| crystal | symmetry | system | method | n-type N<sub>v</sub>*K* at 300 K and a carrier density of 10²⁰ cm⁻³ | thermoelectric power factor (PF) anisotropy ratio, best/worst axis, with electron doping optimized for the best axis (T = 300 K) | complexity factor N<sub>v</sub>*K* at a hole doping level of 10²⁰ cm⁻³ and T = 300 K | p-type power factor anisotropy at 300 K (best-axis peak over worst-axis value at the same doping) |
|---|---|---|---|---|---|---|---|
| As<sub>2</sub>BaLi<sub>4</sub> | R-3m | temperature: 300, doping: 20 | r2SCAN | 3.6 | 1.2 | 1.4 | 1.8 |